{"compound": "(100)-oriented tetragonal HfO₂ surface", "system": "thickness t = 8.9 Å", "method": "GGA-PBEsol", "surface energy σ [J/m^2]": 1.63}
{"compound": "Au₄CoCuSn₂", "space_group": "I4mm", "method": "DFT-LDA", "theoretical Eg [eV]": 0.00}
{"compound": "cobalt blue (CoAl₂O₄)", "system": "Au-on-Co substitution (AuCo), sublattice concentration 1/4", "method": "vdW-DF", "remark": "doubtful: the moment doesn't fit the electron count, so bands are partly filled on this k-mesh", "net spin magnetisation per cell [Bohr magnetons]": 2.375, "maximum local spin moment [Bohr magnetons]": 2.702}
{"compound": "CuPt", "space_group": "P4/mmm", "system": "(110) surface, 7.8 Å film", "method": "PET-OMat-S (machine-learned potential)", "surface energy σ [J/m^2]": 1.75}
{"compound": "In2ScGaO6", "space_group": "R3", "method": "GGA-PBEsol", "lattice parameter along the a axis [Å]": 5.324, "c lattice constant [Å]": 14.15}
{"compound": "(111)-oriented bcc K surface", "system": "thickness t = 16.8 Å", "method": "PET-OMAD-S (machine-learned potential)", "surface energy σ [J/m^2]": 0.11, "lab value": "K (bcc, Im-3m): mean surface energy 0.149 J/m²"}
{"compound": "LuGaO₃", "space_group": "C2/m", "method": "PBE+D3(BJ)", "directionally averaged hole effective mass (harmonic mean) [m_0]": 1.220}
{"compound": "NbW", "space_group": "Pm3̄m", "method": "r2SCAN meta-GGA", "DOS near EF (about ±0.4 eV) [states/eV per atom]": 0.647, "direction-averaged ωp [eV]": 8.271, "ρ × λ (directional average) [10⁻¹⁶ Ω m²]": 6.834, "ΔE_mix vs. Im3̄m Nb and Im3̄m W [meV per atom]": -6.422}
{"compound": "W2MoS6", "space_group": "Cm", "system": "sheet, 2 layers", "method": "PBE+D3(BJ)", "theoretical Eg [eV]": 1.29}
{"compound": "GaAlAs2", "space_group": "Pmn21", "system": "(110) surface, 3.6 Å film", "method": "GGA-PBEsol", "average nearest-neighbour interatomic distance [Å]": 2.432, "film thickness t from the outermost nuclear positions [Å]": 3.200, "shortest interatomic distance [Å]": 2.422}
{"compound": "BiSbSe₂Te", "space_group": "R3m", "method": "PBE+D3(BJ)", "directionally averaged hole effective mass (harmonic mean) [m_0]": 0.128, "polycrystalline shear modulus in the Voigt-Reuss-Hill approximation [GPa]": 24.61, "Young's modulus (Voigt–Reuss–Hill average) [GPa]": 61.17, "c11 [GPa]": 83.57, "c12 [GPa]": 24.10}
{"compound": "Mg4TeO7", "space_group": "F-43m", "system": "Al substituting for Mg, 1 in 8", "method": "HSE06 hybrid DFT", "theoretical E_LUMO − E_HOMO [eV]": 0.000}